Simulation summary

Formula & Symmetry & Theory & net spin moment [μ_B/atom] \\
\hline
RhSr3O5 & Immm & DFT-r2SCAN & 0.00 \\